{"formula": "MgAl2O4 spinel", "sg": "#227", "case": "vanadium substituting for Al", "xc": "HSE06 hybrid DFT", "closest vanadium–oxygen distance, charge state -1 [Å]": 2.09, "Δr(V) from the lattice site, q = -1 [Å]": 0.00}